{"formula": "amorphous ZrO2 film on amorphous Al2O3", "case": "Zr atom (bonded to 6 O at 2.00 to 2.64 Å and 1 Al at 2.89 Å; 1.8 Å from the defect's centre; 0.3 Å into the amorphous ZrO2 from the interface) at an O vacancy (charge 0; 0.5 Å into the amorphous Al2O3 from the interface) in a stack", "xc": "DFT-HSE06", "remark": "one small model of the interface", "IAO partial charge on Zr in the ground state [e]": 1.40}